First-principles data

ordered K₀.₅Rb₀.₅F₂ (#65); DFT (r2SCAN) (remark: doubtful: the cell and its end members may not have kept one structure); energy relative to the composition-weighted average of RbF₂ and KF₂ in their I4/mmm forms: 8.246 meV/atom